* Ti4CuAl in P4/mmm: DFT-LDA density of states within about 0.4 eV of the Fermi energy 0.951 states/eV per atom
* SnSi3CGe3 in Pm: BEEF-vdW density of states within about 0.4 eV of the Fermi energy 0.070 states/eV per atom
* MgPdNiO4 in Imma, Ir replacing Pd, site fraction 1/4: DFT (PBEsol) energy of substitution -0.66 eV
* SrCaN4 in C2: HSE06 hybrid DFT density of states within about 0.4 eV of the Fermi energy 0.349 states/eV per atom
* In5P3S3 in Pmm2: DFT-LDA electron effective mass 0.11 m0
* Cd3InAlO6 in R3m: HSE06 hybrid DFT computed largest gap near E_F 1.477 eV, computed HOMO-LUMO energy gap ΔE_HL 1.477 eV
* Mg4IrPtSi2 in P-6m2, (11-20) slab, 8.4-Å-thick slab: DFT (PBEsol) work function Φ 4.24 eV
* Hf4TeS3H4Br4 in R3m: r2SCAN+rVV10 (remark: doubtful: it includes the strain energy of another functional's geometry) HfSHBr–HfTeHBr mixing energy (R3m endmembers as reference) 4.501 meV per atom
* La2AsTe in R-3m, Pb replacing As, 14.3% Pb-doped: r2SCAN meta-GGA unit-cell edge length a 4.482 Å, length of lattice vector c 22.42 Å, ⟨d⟩ from the doped site to its 6 NNs 3.192 Å, change in average atomic volume 1.726 %
* ZrTi2MoN2 in P2/m, neutral Ti-on-Mo antisite, 24-atom cell: DFT (PBEsol) density of states within about 0.4 eV of the Fermi energy 0.542 states/eV per atom
* LuPtAl in Pnma, Hf substituting for Lu, 1 in 8: DFT (PBEsol) density of states within about 0.4 eV of the Fermi energy 0.497 states/eV per atom
* Pb3SSeTe in C2/m: r2SCAN meta-GGA ΔH_f -0.61 eV atom⁻¹
* Ti3V2N4 in C2/m, (001) slab, 12.4-Å-thick slab: DFT (PBEsol) density of states within about 0.2 eV of the Fermi energy 0.621 states/eV per atom
* CaSc4Se5 in C2/m, Y replacing Sc (site 1 of 2), site fraction 1/12: r2SCAN meta-GGA density of states within about 0.4 eV of the Fermi energy 0.472 states/eV per atom
* Hf2Au3 in P4/nmm, (100) slab, 7.0-Å-thick slab: HSE06 hybrid DFT (remark: doubtful: it includes the strain energy of another functional's geometry) γ_surf 2.03 J/m2
* NbTi2C3 in P-3m1, (10-10) slab, 10.7-Å-thick slab: HSE06 hybrid DFT computed E_gap 0.00 eV
* SrNiTeO6 in P312: LDA+U computed largest gap near E_F 1.657 eV, computed HOMO-LUMO energy gap ΔE_HL 1.657 eV
* Ru5Si3 in Pbam, Co replacing Ru (next to 7 Ru and 6 Si), site fraction 1/20: HSE06 hybrid DFT energy of substitution 0.61 eV
* La2OS2 in Ibam, N replacing O, site fraction 1/6: r2SCAN meta-GGA net spin magnetic moment per cell 1 μ_B, max. atomic spin moment m_s 0.606 μ_B
* TiNb2Sn in F-43m: DFT (PBEsol) (remark: without LO-TO splitting) highest optical phonon frequency at Γ 242 cm^-1
* Hf2ZrC3 in C2/m, neutral Zr vacancy defect, 24-atom supercell: r2SCAN meta-GGA mean radial shift ⟨Δr⟩ of the defect's first neighbours (negative if inward) 0.096 Å, max. displacement of host atoms 0.102 Å
* TlI-type thallium(I) bromide: TM (remark: doubtful: it includes the strain energy of another functional's geometry) ΔH_f -0.96 eV atom⁻¹; vs experimental value: TlBr (Pm-3m): formation enthalpy = -0.8939 eV/atom (298 K)
* YCu6Ga6 in C2/m: SG4 density of states within about 0.4 eV of the Fermi energy 0.258 states/eV per atom
* Mn4ZnN3 in P6_3/mmc: DFT (PBEsol) density of states within about 0.4 eV of the Fermi energy 0.608 states/eV per atom, spin polarization around the Fermi energy -20.53 %, max. atomic spin moment m_s 2.251 μ_B
* InSb (indium(III) antimonide), Hg replacing In, site fraction 1/16: rVV10 computed HOMO-LUMO energy gap ΔE_HL 0.000 eV
* Cd3Zn5Se4Te4 in R3m: MACE-MPA-0+D3(BJ) (machine-learned potential) c44 12.66 GPa, ν_H 0.353
* Y3NiGa3Sn2 in P-62m, (10-10) surface, 6.2 Å film: DFT (PBEsol) density of states within about 0.2 eV of the Fermi energy 0.554 states/eV per atom
* Mg2Ir5B2Ge in P4/mbm, Ga substituting for B, 1 in 8: PET-OMat-S (machine-learned potential) energy of substitution 2.10 eV
* CuI2Br in P2_1/m: r2SCAN meta-GGA direction-averaged hole mass m_h (harmonic mean) 1.367 m0
* Pt2NiCu3 in C2/m: DFT (PBEsol) density of states within about 0.2 eV of the Fermi energy 0.601 states/eV per atom
* SrCu2O4 in I4_1/a: HSE06 hybrid DFT unit-cell edge length a 5.968 Å, length of lattice vector c 9.406 Å
* VSe2 (vanadium diselenide) in P-6m2: rVV10 density of states within about 0.4 eV of the Fermi energy 0.444 states/eV per atom, spin polarization around the Fermi energy -36.93 %, max. atomic spin moment m_s 0.939 μ_B